First-principles data

## Sn2CuAs3 (13-1) surface (No. 9)
r2SCAN results
surface energy σ: 0.63 J m⁻²